| Crystal | Case | Theory | Remark | Result |
|---|---|---|---|---|
| Co(cyclo[CCHCHCHCH])(CO)2 adsorbed on Si-terminated CoSi2(111) | - | rev-vdW-DF2 | some starts fell apart, so it may be short-lived | q_ads (Bader) -1.15 e; work function shift on adsorption at 1 adsorbate per 1.49 nm² -0.52 eV; highest unscaled harmonic adsorbate frequency ω_max 3150 cm^-1 |
| RuO4 adsorbed on chlorinated monoclinic HfO2(-111), with 2.3 terminal Cl and 6.9 bridging Cl per nm² | coverage 0.76 per nm², intact | r2SCAN+rVV10 | - | adsorbate net charge from Bader analysis -0.02 e; adsorption-induced change in vacuum level, ΔE_vac -0.03 eV |
| MoOCl₃* on B-precovered Mo(110), 23.2 B nm⁻² | 1.12 nm² of surface per periodic cell | rev-vdW-DF2 | - | q_ads (Bader) -1.59 e; change in surface work function after adsorption -0.38 eV; highest unscaled harmonic adsorbate frequency ω_max 642 cm^-1 |
| MoH2Cp adsorbed on Si-terminated hexagonal MoSi2(10-11) | - | rev-vdW-DF2 | - | q_ads (Bader) -0.03 e; work function shift on adsorption at 1 adsorbate per 1.07 nm² -0.87 eV; highest unscaled harmonic adsorbate frequency ω_max 3161 cm^-1 |
| Si(OEt)4 adsorbed on TiN(111), with a full layer of NH in the places of the next N | undissociated, 0.68 molecules/nm² | r2SCAN+rVV10 | an idealized termination | adsorbate net charge from Bader analysis -0.02 e; Φ(with adsorbate) − Φ(without adsorbate) -0.15 eV |
| SiH2(NMe2)2 adsorbed on Si(100)-(2×1), with one Cl on each dimer atom | undissociated, 0.85 molecules/nm² | r2SCAN+rVV10 | - | adsorbate net charge from Bader analysis 0.01 e; adsorption-induced change in vacuum level, ΔE_vac 0.21 eV |
| acetone adsorbed on bare Ir(111) | undissociated, 0.98 molecules/nm² | r2SCAN+rVV10 | - | adsorbate net charge from Bader analysis 0.06 e; Φ(with adsorbate) − Φ(without adsorbate) -1.60 eV |
| Ru(C2H5)Cp(CO)2 adsorbed on Ru(10-15) precovered with 5.9 O per nm² | 1.69 nm² of surface per periodic cell | rev-vdW-DF2 | the layer rearranges into a higher form than its reference, and a lower one may exist; the search may have missed a lower arrangement of the layer | q_ads (Bader) -0.81 e; change in surface work function after adsorption -0.44 eV; highest unscaled harmonic adsorbate frequency ω_max 3143 cm^-1 |
| CH₃C(CH₃)CH₃ on β-Mo₂N(001) with both Mo and N atoms in the terminating layer | - | rev-vdW-DF2 | - | q_ads (Bader) -0.45 e; work function shift on adsorption at 1 adsorbate per 1.08 nm² -0.20 eV; highest unscaled harmonic adsorbate frequency ω_max 3003 cm^-1 |
| CF₂C(O)CCO_ads on copper (111) | - | rev-vdW-DF2 | - | q_ads (Bader) -0.76 e; work function shift on adsorption at 1 adsorbate per 0.9 nm² 0.89 eV; highest unscaled harmonic adsorbate frequency ω_max 2059 cm^-1 |
| TiCp adsorbed on Al-terminated γ-TiAl(110) | - | rev-vdW-DF2 | - | q_ads (Bader) 0.47 e; work function shift on adsorption at 1 adsorbate per 1.37 nm² -0.17 eV; highest unscaled harmonic adsorbate frequency ω_max 3152 cm^-1 |
| thiophene adsorbed on amorphous SiO2 with 4.1 OH per nm² | undissociated, 0.69 molecules/nm² | r2SCAN+rVV10 | one small patch, and a learned potential made the glass; the surface is metastable, as it has a lower form | adsorbate net charge from Bader analysis 0.05 e; adsorption-induced change in vacuum level, ΔE_vac 0.02 eV |
| BF₃ on the bare RuAl(110) surface | undissociated, 1.00 molecules/nm² | r2SCAN+rVV10 | - | adsorbate net charge from Bader analysis -0.70 e; Φ(with adsorbate) − Φ(without adsorbate) 0.27 eV |
| SiI adsorbed on Si-terminated IrSi(011) (axes b < a < c) | - | rev-vdW-DF2 | an adsorbate has partly split; some starts fell apart, so it may be short-lived | q_ads (Bader) 0.46 e; work function shift on adsorption at 1 adsorbate per 1.57 nm² 0.00 eV; highest unscaled harmonic adsorbate frequency ω_max 336 cm^-1 |
| Al(C₂H₅)₃I adsorbate on the aluminum-terminated (001) face of θ-CuAl₂ | - | rev-vdW-DF2 | - | q_ads (Bader) -0.84 e; work function shift on adsorption at 1 adsorbate per 1.46 nm² 0.25 eV; highest unscaled harmonic adsorbate frequency ω_max 2991 cm^-1 |
| SiMe3(OMe) adsorbed on bare NiSi(010), in the setting Pnma, whose b is the shortest axis | undissociated, 0.89 molecules/nm² | r2SCAN+rVV10 | the thin slab distorts; the surface is metastable, as it has a lower form | adsorbate net charge from Bader analysis -0.12 e; Φ(with adsorbate) − Φ(without adsorbate) -1.43 eV |
| adsorbed CH₂NC on Co/Si-terminated CoSi(100) | - | rev-vdW-DF2 | - | q_ads (Bader) -0.74 e; work function shift on adsorption at 1 adsorbate per 1.17 nm² -0.12 eV; highest unscaled harmonic adsorbate frequency ω_max 2973 cm^-1 |
| adsorbed AlH on Al/Ni-terminated NiAl(110) | - | rev-vdW-DF2 | - | q_ads (Bader) 0.78 e; work function shift on adsorption at 1 adsorbate per 0.94 nm² -0.02 eV; highest unscaled harmonic adsorbate frequency ω_max 1868 cm^-1 |
| SiHCl_ads on cobalt (0001) | - | rev-vdW-DF2 | some starts fell apart, so it may be short-lived | q_ads (Bader) 0.08 e; work function shift on adsorption at 1 adsorbate per 0.85 nm² -0.10 eV; highest unscaled harmonic adsorbate frequency ω_max 2104 cm^-1 |
| Al(acac)Cl adsorbed on Al/Co-terminated CoAl(110) | acac: acetylacetonate | rev-vdW-DF2 | the program warned about an electronic state | q_ads (Bader) -0.81 e; work function shift on adsorption at 1 adsorbate per 0.91 nm² -0.05 eV; highest unscaled harmonic adsorbate frequency ω_max 3023 cm^-1 |
| NH₃ adsorbed on fluorinated anatase TiO₂(101), with 5.2 terminal F and 5.2 bridging F per nm² | undissociated, 0.86 molecules/nm² | r2SCAN+rVV10 | - | adsorbate net charge from Bader analysis 0.19 e; adsorption-induced change in vacuum level, ΔE_vac -0.83 eV |
| B2H6 adsorbed on AlN(0001), with NH2 on three in four of the top Al atoms and NH3 on the rest | coverage 1.00 per nm², intact | r2SCAN+rVV10 | the slab has an unscreened polarization field | adsorbate net charge from Bader analysis -0.02 e; adsorption-induced change in vacuum level, ΔE_vac 0.10 eV |
| cyclo[CH2CH2CH2CH2CH] adsorbed on Si-terminated C49-TiSi2(021) (axes a < c < b) | - | rev-vdW-DF2 | - | q_ads (Bader) -0.66 e; work function shift on adsorption at 1 adsorbate per 1.36 nm² -0.43 eV; highest unscaled harmonic adsorbate frequency ω_max 3008 cm^-1 |
| OH adsorbate on a clean wurtzite ZnO(10-10) slab | undissociated, 0.75 molecules/nm² | r2SCAN+rVV10 | a self-trapped state could be lower; the gap nearly closes, so it's sensitive to the cell and method | adsorbate net charge from Bader analysis -0.65 e; adsorption-induced change in vacuum level, ΔE_vac 0.02 eV; magnitude of the net Hirshfeld spin moment on the adsorbate 0.00 μ_B |
| NH3 adsorbed on Rh(111) precovered with 1.9 (EtCp) per nm² | 1.57 nm² cell | rev-vdW-DF2 | - | q_ads (Bader) 0.15 e; change in surface work function after adsorption -0.26 eV; highest unscaled harmonic adsorbate frequency ω_max 3444 cm^-1 |
| thiophene adsorbed on amorphous Si3N4 with 4.3 NH2 and 4.3 NH per nm² | undissociated, 0.86 molecules/nm² | r2SCAN+rVV10 | one small patch, and a learned potential made the glass; the surface is metastable, as it has a lower form | adsorbate net charge from Bader analysis -0.01 e; adsorption-induced change in vacuum level, ΔE_vac 0.06 eV |
| SiH₄ on dimer-reconstructed diamond(100) (2×1) with a single H on each dimer atom | undissociated, 0.99 molecules/nm² | r2SCAN+rVV10 | - | adsorbate net charge from Bader analysis 0.00 e; adsorption-induced change in vacuum level, ΔE_vac 0.02 eV |
| adsorbed CCHCHCC on Al/Sc-terminated Al₃Sc(111) | - | rev-vdW-DF2 | - | q_ads (Bader) -2.91 e; work function shift on adsorption at 1 adsorbate per 1.16 nm² -0.21 eV; highest unscaled harmonic adsorbate frequency ω_max 3085 cm^-1 |
| CF₄ on amorphous Al₂O₃ (7.2 F per nm²) | undissociated, 0.90 molecules/nm² | r2SCAN+rVV10 | one small patch, and a learned potential made the glass; the surface is metastable, as it has a lower form | adsorbate net charge from Bader analysis -0.01 e; adsorption-induced change in vacuum level, ΔE_vac -0.41 eV |
| Ta(CH3)2 adsorbed on Al-terminated Al3Ta(110) | - | rev-vdW-DF2 | - | q_ads (Bader) -0.11 e; work function shift on adsorption at 1 adsorbate per 1.4 nm² 0.17 eV; highest unscaled harmonic adsorbate frequency ω_max 2984 cm^-1 |
| SiFN(CH3)2 adsorbed on Si-terminated NbSi2(10-12) | - | rev-vdW-DF2 | - | q_ads (Bader) -0.60 e; work function shift on adsorption at 1 adsorbate per 1.53 nm² -0.44 eV; highest unscaled harmonic adsorbate frequency ω_max 3031 cm^-1 |
| MoO₂Cl₂ + clean bixbyite In₂O₃(111) system | undissociated, 0.56 molecules/nm² | r2SCAN+rVV10 | at best metastable, as a reacted form is lower in r2SCAN+rVV10 | adsorbate net charge from Bader analysis -0.19 e; adsorption-induced change in vacuum level, ΔE_vac 0.43 eV |